DFT results

- NiTi₄Zn [P4/mmm]: DFT (PBEsol) volume 15 Å³ per atom
- CuPdZn₄ [C2/m]: DFT (PBEsol) volume 13 Å³ per atom
- Na₂Pb₂Se₃ [C2/m]: DFT (PBEsol) volume 32 Å³ per atom
- LiO₆ScSn₂ [R3]: rigid-ion Morse (force field) volume 12 Å³ per atom
- Co₂Si₂TaTi [Amm2], (010)-plane biaxial strain: -2.4%: MS1 volume 13 Å³ per atom
- BaSr2NiO4 [C2/c], at 7.5 GPa: rigid-ion Morse (force field) volume 16 Å³ per atom
- As₂CdHgP₂Sr₄ [Pm]: DFT (r2SCAN) volume 30 Å³ per atom
- Ba₂CuGe₆Ir [Amm2]: hybrid DFT (HSE06) volume 21 Å³ per atom